Simulation summary

We ran DFT-PBEsol on ZnPbS2 [Cm] (+0.75% equibiaxial strain in (010)) and found that its hole mass (harmonic mean over directions) is 0.465 m_e, its energy relative to the unstrained cell is 0.156 meV/atom and its mean in-plane stress, positive in tension is 0.479 GPa.

We ran DFT-PBE on HgCdPCl [Pmm2] (+2.4% equibiaxial strain in (010)) (remark: doubtful) and found that its hole mass (harmonic mean over directions) is 0.509 m_e.

We ran revPBE+D3(BJ) on BiAgSeTe [R3m] (-2.4% equibiaxial strain in (11-20)) and found that its hole mass (harmonic mean over directions) is 0.247 m_e, its energy relative to the unstrained cell is 1.490 meV/atom and its mean in-plane stress, positive in tension is -0.302 GPa.

We ran PBEsol+D3 on Mg2ZnO3 [P-3m1] (+0.5% biaxial strain in the (11-20) plane) and found that its hole mass (harmonic mean over directions) is 1.066 m_e.

When Ga2AsP [Cm] (uniaxial ε_[001] = +2%, ε⊥ = 0) is calculated with DFT-PBEsol, the hole mass (harmonic mean over directions) is 0.156 m_e, the energy relative to the unstrained cell is 4.159 meV/atom and the uniaxial stress, positive in tension is 3.240 GPa.

We ran DFT-PBE on Pb3HgTe4 [R3m] (remark: doubtful: the gap is so narrow that the bands may be inverted) and found that its hole mass (harmonic mean over directions) is 0.458 m_e.

When epsilon-silver vanadium oxide [C2/m] (uniaxially strained by +1.5% along [001]) is calculated with DFT-PBE (remark: doubtful), the hole mass (harmonic mean over directions) is 1.988 m_e.

When Mg6O5S [P2/m] is calculated with DFT (LDA) (remark: doubtful), the hole mass (harmonic mean over directions) is 0.547 m_e.

We ran PBE+D3 on SnMg2SiN4 [I-4] (+2% equibiaxial strain in (001)) and found that its hole mass (harmonic mean over directions) is 1.000 m_e.

When a 2D slab of lead(II) selenide is calculated with DFT-PBEsol, the hole mass (harmonic mean over directions) is 0.114 m_e.

When a 2D slab of W2Se3S (strained +0.5% along both in-plane axes) is calculated with r²SCAN+rVV10, the hole mass (harmonic mean over directions) is 0.424 m_e, the energy relative to the unstrained cell is 0.752 meV/atom and the mean in-plane stress, positive in tension is 0.820 N/m.

We ran DFT-PBE on copper antimony disulphide [C2/c] (remark: doubtful) and found that its hole mass (harmonic mean over directions) is 0.935 m_e.

When TiZrCl8 [P2] is calculated with DFT (LDA) (remark: doubtful), the hole mass (harmonic mean over directions) is 1.362 m_e.

When ZnMgO2 [R-3m] (+2% biaxial strain in (0001), no Poisson relaxation) is calculated with RPBE, the hole mass (harmonic mean over directions) is 1.285 m_e, the energy relative to the unstrained cell is 8.778 meV/atom and the mean in-plane stress, positive in tension is 6.676 GPa.

We ran PBE+D3(BJ) on Sn2GeSiO8 [Cmm2] and found that its hole mass (harmonic mean over directions) is 1.646 m_e.

We ran PBE+D3(BJ) on WMoS4 [P-6m2] (-1.5% biaxial strain in the (0001) plane) and found that its hole mass (harmonic mean over directions) is 0.741 m_e, its energy relative to the unstrained cell is 7.660 meV/atom and its mean in-plane stress, positive in tension is -4.651 GPa.